DFT results

| Compound | Space group | Case | Theory | Result |
|---|---|---|---|---|
| hcp copper | - | - | EAM (force field) | elastic modulus C44 29.25 GPa |
| tetragonal AlGa₂As₃ | No. 119 | on the lattice of In2AlAs3 | PET-OMAD-S (machine-learned potential) | elastic modulus C44 40.08 GPa; VRH Poisson's ratio 0.126; longitudinal sound velocity v_l (polycrystalline) 4.375 km s⁻¹; S-wave velocity of the polycrystalline material 2.862 km s⁻¹; Debye temperature derived from elastic moduli 313.9 K |
| trigonal Hf₂TaC₃ | No. 164 | - | PET-MAD-S 1.6 (machine-learned potential) | elastic modulus C44 193.7 GPa; VRH Poisson's ratio 0.217; longitudinal sound velocity v_l (polycrystalline) 5.829 km s⁻¹; S-wave velocity of the polycrystalline material 3.502 km s⁻¹; Debye temperature derived from elastic moduli 504.1 K |
| Nb4WSi5 | R-3m | - | PET-MAD-S 1.6 (machine-learned potential) | elastic modulus C44 112.3 GPa; VRH Poisson's ratio 0.331; longitudinal sound velocity v_l (polycrystalline) 5.670 km s⁻¹; S-wave velocity of the polycrystalline material 2.849 km s⁻¹; Debye temperature derived from elastic moduli 373.0 K |